Simulation summary

Ti2GeSi [P21/m] | anisotropic Eliashberg theory in r2SCAN | superconducting temperature by anisotropic Eliashberg theory in r2SCAN, with any correction for spin-orbit coupling 0.0 K
zirconium selenide Zr2Se [P63/mmc] | anisotropic Eliashberg theory in r2SCAN | superconducting temperature by anisotropic Eliashberg theory in r2SCAN, with any correction for spin-orbit coupling 0.0 K
calcium zirconium nitride Ca2ZrN2 [P-3m1] | anisotropic Eliashberg theory in r2SCAN | superconducting temperature by anisotropic Eliashberg theory in r2SCAN, with any correction for spin-orbit coupling 0.0 K
intermetallic La2PdCu3 [Fmmm] | anisotropic Eliashberg theory in r2SCAN | superconducting temperature by anisotropic Eliashberg theory in r2SCAN, with any correction for spin-orbit coupling 1.4 K
orthorhombic PdSi | anisotropic Eliashberg theory in r2SCAN | superconducting temperature by anisotropic Eliashberg theory in r2SCAN, with any correction for spin-orbit coupling 0.2 K
intermetallic MoRu3 [P63/mmc] | anisotropic Eliashberg theory in r2SCAN | superconducting temperature by anisotropic Eliashberg theory in r2SCAN, with any correction for spin-orbit coupling 8.2 K
AlY2Ge2Si [Pnma] | anisotropic Eliashberg theory in r2SCAN | superconducting temperature by anisotropic Eliashberg theory in r2SCAN, with any correction for spin-orbit coupling 5.2 K
praseodymium gallium selenide Pr4GaSe3 [Pm-3m] | anisotropic Eliashberg theory in r2SCAN | superconducting temperature by anisotropic Eliashberg theory in r2SCAN, with any correction for spin-orbit coupling 0.0 K